Simulation summary

- hexagonal boron nitride, ($\mathrm{V_{B}}$–$\mathrm{C_{N}}$) defect complex, at the measured lattice, charge -1, spin 1/2, about C1 symmetry, nucleus: N with 3 B at 1.42 to 1.63 Å, part of the defect, 2.82 Å from the atom with the most spin: HSE06 (remark: a lower, rearranged state exists) nitrogen-14 hyperfine interaction tensor eigenvalue closest to zero -0.10 MHz, principal component of A(¹⁴N) with the second-largest magnitude -0.16 MHz, ¹⁴N HFC tensor principal value of greatest magnitude 0.72 MHz, core-polarization contribution to the ¹⁴N isotropic hyperfine coupling constant -0.13 MHz
- wurtzite gallium nitride (P6$_{3}$mc, no. 186), ($\mathrm{V_{N}}$–$\mathrm{Sc_{Ga}}$) defect complex, charge -1, spin 1, about Cs symmetry, nucleus: N with 4 Ga at 1.92 to 2.00 Å, 3.64 Å from the atom with the most spin, mean of 4 alike: HSE06 (remark: the ground state is unsure) nitrogen-14 hyperfine interaction tensor eigenvalue closest to zero 15.0 MHz, principal component of A(¹⁴N) with the second-largest magnitude 15.1 MHz, ¹⁴N HFC tensor principal value of greatest magnitude 19.8 MHz, core-polarization contribution to the ¹⁴N isotropic hyperfine coupling constant -1.30 MHz
- wurtzite aluminum nitride, ($\mathrm{Zr_{Al}}$–$\mathrm{Ti_{Al}}$) defect complex, charge +1, spin 1/2, about Cs symmetry, nucleus: N with 2 Al at 1.87 Å, 1 Zr at 2.03 Å and 1 Ti at 2.07 Å, 2.07 Å from the atom with the most spin: HSE06 nitrogen-14 hyperfine interaction tensor eigenvalue closest to zero -0.19 MHz, principal component of A(¹⁴N) with the second-largest magnitude -4.97 MHz, ¹⁴N HFC tensor principal value of greatest magnitude -5.54 MHz, core-polarization contribution to the ¹⁴N isotropic hyperfine coupling constant -0.28 MHz